DFT results

r²SCAN gives YZnNpO6 [#163] a mean atoms-in-molecules (AIM) basin volume for Y of 12.9 Å^3, a mean atoms-in-molecules (AIM) basin volume for Zn of 8.7 Å^3, a mean atoms-in-molecules (AIM) basin volume for Np of 13.0 Å^3 and a mean atoms-in-molecules (AIM) basin volume for O of 14.2 Å^3.
r2SCAN+U predicts that MgV2O4 [#15] has a mean atoms-in-molecules (AIM) basin volume for Mg of 4.4 Å^3, a mean atoms-in-molecules (AIM) basin volume for V of 8.7 Å^3 and a mean atoms-in-molecules (AIM) basin volume for O of 13.1 Å^3.
r2SCAN+rVV10 predicts that C10H14CuN2O7S2 [#2] has a mean atoms-in-molecules (AIM) basin volume for N of 12.4 Å^3, a mean atoms-in-molecules (AIM) basin volume for H of 3.9 Å^3, a mean atoms-in-molecules (AIM) basin volume for Cu of 11.1 Å^3, a mean atoms-in-molecules (AIM) basin volume for C of 10.2 Å^3, a mean atoms-in-molecules (AIM) basin volume for O of 16.8 Å^3 and a mean atoms-in-molecules (AIM) basin volume for S of 14.8 Å^3.
r²SCAN predicts that Fe6RhPt [#123] has a mean atoms-in-molecules (AIM) basin volume for Fe of 11.2 Å^3, a mean atoms-in-molecules (AIM) basin volume for Rh of 16.5 Å^3 and a mean atoms-in-molecules (AIM) basin volume for Pt of 18.6 Å^3.
r²SCAN predicts that Mn5Si2 [#92] has a mean atoms-in-molecules (AIM) basin volume for Mn of 11.7 Å^3 and a mean atoms-in-molecules (AIM) basin volume for Si of 15.5 Å^3.
r²SCAN predicts that Ba2MnPd4As3 [P-4m2] has a mean atoms-in-molecules (AIM) basin volume for Ba of 24.4 Å^3, a mean atoms-in-molecules (AIM) basin volume for Mn of 14.6 Å^3, a mean atoms-in-molecules (AIM) basin volume for Pd of 20.7 Å^3 and a mean atoms-in-molecules (AIM) basin volume for As of 21.5 Å^3.
r²SCAN predicts that SrAgZn [#62] has a mean atoms-in-molecules (AIM) basin volume for Sr of 20.5 Å^3, a mean atoms-in-molecules (AIM) basin volume for Ag of 29.5 Å^3 and a mean atoms-in-molecules (AIM) basin volume for Zn of 23.4 Å^3.
r2SCAN+U gives AlVMoO6 [P42nm] a mean atoms-in-molecules (AIM) basin volume for Al of 3.2 Å^3, a mean atoms-in-molecules (AIM) basin volume for V of 6.9 Å^3, a mean atoms-in-molecules (AIM) basin volume for Mo of 9.2 Å^3 and a mean atoms-in-molecules (AIM) basin volume for O of 11.7 Å^3.
r²SCAN predicts that SrYb(OH)2Br2 [#156] has a mean atoms-in-molecules (AIM) basin volume for Sr of 18.0 Å^3, a mean atoms-in-molecules (AIM) basin volume for Yb of 16.9 Å^3, a mean atoms-in-molecules (AIM) basin volume for O of 18.0 Å^3, a mean atoms-in-molecules (AIM) basin volume for H of 2.6 Å^3 and a mean atoms-in-molecules (AIM) basin volume for Br of 36.7 Å^3.
r²SCAN gives Sr2MgPd3As4 [#115] a mean atoms-in-molecules (AIM) basin volume for Sr of 18.7 Å^3, a mean atoms-in-molecules (AIM) basin volume for Mg of 6.4 Å^3, a mean atoms-in-molecules (AIM) basin volume for Pd of 21.2 Å^3 and a mean atoms-in-molecules (AIM) basin volume for As of 24.7 Å^3.
r2SCAN+rVV10 predicts that Rb2TlI3 [C2/m] has a mean atoms-in-molecules (AIM) basin volume for Rb of 30.4 Å^3, a mean atoms-in-molecules (AIM) basin volume for Tl of 35.1 Å^3 and a mean atoms-in-molecules (AIM) basin volume for I of 59.9 Å^3.
r2SCAN+U gives CaCo(AsO4)F [#15] a mean atoms-in-molecules (AIM) basin volume for Ca of 12.1 Å^3, a mean atoms-in-molecules (AIM) basin volume for Co of 9.0 Å^3, a mean atoms-in-molecules (AIM) basin volume for As of 7.7 Å^3, a mean atoms-in-molecules (AIM) basin volume for O of 14.6 Å^3 and a mean atoms-in-molecules (AIM) basin volume for F of 11.9 Å^3.